Simulation summary

We ran r²SCAN+rVV10 on SiC(110) (F-43m) on a BAs(110) (F-43m) substrate and found that its ideal work of separation is 2.41 J/m2, its shortest film–substrate distance is 1.55 Å and its interface dipole (ID) is 0.01 eV.
We ran r²SCAN+rVV10 on InGaP2(112) (P-4m2) [zincblende (110)] on a RbLaSe2(10-14) (R-3m) substrate and found that its ideal work of separation is 0.41 J/m2, its shortest film–substrate distance is 2.71 Å and its interface dipole (ID) is 1.08 eV.
When a Rh(001)/polar orthorhombic hafnia-type ZrO2(110) stack is calculated with r²SCAN+rVV10 (remark: this method failed a lab check: a work of adhesion's change between two substrates), the ideal work of separation is 1.85 J/m2, the work of adhesion (lesser of the work of separation and twice the metal surface energy) is 1.85 J/m2 and the contact angle is 113 °.
When TbTe(100) (Fm-3m) on a LiTa3O8(010) (C2/c) substrate is calculated with r²SCAN+rVV10 (remark: this method failed a lab check: work of separation), the ideal work of separation is 1.31 J/m2.
We ran r²SCAN+rVV10 on CaIn2P2(0001) (P63/mmc) on a TiS3(001) (P21/m) substrate and found that its ideal work of separation is 1.04 J/m2, its shortest film–substrate distance is 2.48 Å and its interface dipole (ID) is -1.35 eV.
When Ti5Si3(10-11) (P63/mcm) on a PbTiO3(100) (P4mm) substrate is calculated with r²SCAN+rVV10 (remark: this method failed a lab check: work of separation), the ideal work of separation is 2.78 J/m2.
We ran r²SCAN+rVV10 on Pt2Si(101) (I4/mmm) on an Y5Si3(10-10) (P63/mcm) substrate and found that its ideal work of separation is 3.38 J/m2, its shortest film–substrate distance is 2.34 Å and its ΔΦ (Pt2Si relative to Y5Si3) is 2.24 eV.
We ran r²SCAN+rVV10 on Pm-3m ScPd3(111) on C2/m Pt3Si(11-1) and found that its ideal work of separation is 3.98 J/m2, its shortest film–substrate distance is 2.40 Å and its ΔΦ (ScPd3 relative to Pt3Si) is -0.94 eV.
We ran r²SCAN+rVV10 on Rb2PtC2(10-10) (P-3m1) on a ZnO(11-20) (P63mc) substrate and found that its ideal work of separation is 0.71 J/m2, its shortest film–substrate distance is 2.63 Å and its interface dipole (ID) is -2.90 eV.
We ran r²SCAN+rVV10 on P-6m2 TaN(10-10) on P-62m SrAs(10-10) (remark: this method failed a lab check: work of separation) and found that its ideal work of separation is 1.24 J/m2.
When P-4m2 InGaP2(112) [zincblende (110)] on R3c BiFeO3(11-20) is calculated with r²SCAN+rVV10, the ideal work of separation is 1.42 J/m2, the shortest film–substrate distance is 1.87 Å and the interface dipole (ID) is -0.23 eV.
We ran r²SCAN+rVV10 on TmMg(110) (Pm-3m) on a Lu2O3(110) (Ia-3) substrate (remark: this method failed a lab check: work of separation) and found that its ideal work of separation is 2.17 J/m2.